Ba2Sn3O8 (C2/m), (100) surface | r2SCAN | ionization energy 3.28 eV
CrPSe3(100) slab (C2/m, monoclinic) | r2SCAN+rVV10 | ionization energy 4.93 eV